crystal, system, functional, remark, result
"(001) face of monoclinic HfO2, reconstructed while bare and then modified by replacing O with 2 F at 8.5 per nm²", "recoil ejection of HfF from the surface, kick along the outward surface normal applied to HfF as a unit, 1 Hf-O and 5 Hf-F surface bonds, Hf 1.57 Å beneath the topmost atom, 1.06 nm² supercell, T = 0 K", r2SCAN molecular dynamics, "not checked against measurements; may be off, as the trajectory didn't conserve energy well; the threshold for a recoil of one of its atoms alone could be quite different", threshold recoil energy (at which the Hf leaves as HfF4) 6.21 eV
Ba/W co-doped orthorhombic Pbcn HfO2 with 6.25% Ba and 6.25% W on the cation sites, "no applied stress, one SQS realization with cell contents Hf28Ba2W2O64", r2SCAN+rVV10, not checked against measurements, energy relative to the polar Pca21 phase 7.8 meV per formula unit
amorphous In-Zn oxide (In:Zn = 1:2), "Zn atom (neighbours O at 1.99, 2.00, 2.04, 2.10 and 2.29 Å; nearest metal Zn at 2.57 Å), defect-free, quenched sample 6", r2SCAN ΔSCF, not checked against measurements; a learned potential made the glass, core-level Zn 2p binding-energy shift (relative to its element's mean in the defect-free film) -0.01 eV
a free-standing (001) film of 6 cation layers cut from polar orthorhombic (Pca21) ZrO2, "polar axis c, 1×2 cell, with 3 × (F⁻ added on the positive face and O replaced by F on the negative face) per 53 Å² cell", r2SCAN on r2SCAN+rVV10 geometries, "not checked against measurements; includes the effect of the field from its faces' net charge; it may have no barrier to the lower form; rough, as the bare film leaves this phase; only metastable", "energy change from the bare film (per pair of charges put on the faces, taking up HF and giving off H2O, negative if favorable) -2.275 eV"
the aqueous reaction H2O + Ga(OH)2(NHGaF2(H2O))(H2O) → Ga(OH)2(NH2)(H2O) + GaF2(OH)(H2O), "undissociated molecules at 1 mol/L in pure water, no explicit solvent", ωB97M-V/SMD//B3LYP-D4, checked against only a few measurements, Gibbs energy of reaction at 25 °C -3.0 kJ/mol; electronic energy of reaction 23.9 kJ/mol
the first transition state in the aqueous cleavage of the Si-O bond of SiF3-OSi(OH)3 (a cluster model of SiO2) by F⁻, "no further explicit waters, etchant at 1 mol/L, associative path; at this point: Si-F forms", B3LYP-D4/C-PCM, -, Si-O distance (bond to the leaving group) 1.577 Å; magnitude of the imaginary frequency 50 cm-1; Si-F distance (forming bond) 2.971 Å; angle between the forming bond and the bond to the leaving group 78 degrees
reaction SiH3N(CH3)2* → SiH2N(CH3)2* + H* on Si-terminated tetragonal MoSi2(112) precovered with 3.6 (Cp) per nm², supercell area of 1.65 nm², r2SCAN+rVV10//rev-vdW-DF2, "the same calculation in rev-vdW-DF2 missed its lab check on clean surfaces' barriers; the layer rearranges into a higher form than its reference, and a lower one may exist; the search may have missed a lower arrangement of the layer", activation barrier from the adsorbed reactant 1.09 eV; energy of the transition state relative to the gas-phase reactant 0.65 eV
uncovered (100) face of copper, "O atom (bonded to C, and to Cu of the surface) of intact adsorbed HCOOH, coverage = 0.99/nm2", PBEsol ΔSCF on r2SCAN+rVV10 geometries, not checked against measurements, "core-level O 1s binding-energy shift (relative to O bonded to C in gaseous HCOOH, after adding the adsorbate-free surface's work function) -1.92 eV"